Formula  Space group  Case  Method  Result
Rb2LiIrI4Br2  C2/m, no. 12  -  r2SCAN+SOC  mean atomic volume 35.8 Å3/atom
FrCsAgGaCl6  F-43m, no. 216  -  r2SCAN+rVV10+SOC  calculated electronic band gap 1.43 eV
ZrPtO4  I4_1md, no. 109  -  SevenNet-l3i5+D3(BJ) (machine-learned potential)  frequency of the lowest Γ-point optical mode (negative values denote imaginary frequencies) 59.88 1/cm
KHBr2  R-3m  -  optPBE-vdW  CBM effective mass 0.42 m_0
TiIrCuGa  F-43m, no. 216  -  MACE-MPA-0 (machine-learned potential)  E_f -0.51 eV atom⁻¹
Pb3Hg2ZnS6  P3m1, no. 156  -  MS0  mean atomic volume 29.0 Å3/atom
NiZrO3  R-3, no. 148  ε_biax = +1% in the (10-10) plane  rigid-ion Morse (force field)  frequency of the lowest Γ-point optical mode (negative values denote imaginary frequencies) 142.3 1/cm
MgCdPd3Si  R3m, no. 160  -  HSE06 hybrid DFT  second-order elastic constant C33 253.9 GPa; second-order elastic constant C44 40.48 GPa; νH 0.325; polycrystalline longitudinal sound velocity 4.904 km s⁻¹; transverse sound velocity vt of the polycrystalline aggregate 2.495 km s⁻¹; θD from the mean sound velocity 329.0 K
Y2AsTe  R-3m, no. 166  same cell size and shape as Sc2AsTe  r2SCAN meta-GGA  mean nearest-neighbor separation 2.791 Å; average distance from the Y site to its 6 nearest neighbors 2.846 Å
ordered Sc0.5Al0.5N  P3m1, no. 156  ε_biax = -1.6% in the (0001) plane  DFT (PBEsol)  mean atomic volume 12.1 Å3/atom
PdB  Cmcm, no. 63  -  DFT (PBEsol)  near-Fermi-level density of states (DOS, window half-width ≈ 0.2 eV) 0.332 states/eV per atom; mean Fermi velocity ⟨vF⟩ 5.574 10⁵ m/s; Drude plasma energy ħω_p averaged over directions 5.673 eV; direction-averaged resistivity scaling figure of merit (ρ0λ) 10.26 10⁻¹⁶ Ω m²
KRhS2  P-3m1, no. 164  -  PET-MAD-S 1.6 (machine-learned potential)  bulk elastic modulus 68 GPa
CaGaAsO  P6_3mc, no. 186  -  r2SCAN+D3(BJ)-ATM  E_f -1.82 eV atom⁻¹
AlB7P8  P3m1, no. 156  -  r2SCAN meta-GGA  E_f -0.36 eV atom⁻¹
Pd6Au2CdAg3  I4mm, no. 107  -  DFT (PBEsol)  second-order elastic constant C33 192.2 GPa; second-order elastic constant C44 79.52 GPa; νH 0.375; polycrystalline longitudinal sound velocity 4.153 km s⁻¹; transverse sound velocity vt of the polycrystalline aggregate 1.859 km s⁻¹; θD from the mean sound velocity 249.2 K
Cs3TlF4  R3m, no. 160  ε_biax = -2% in the (0001) plane  optB88-vdW  calculated lowest direct bandgap 4.745 eV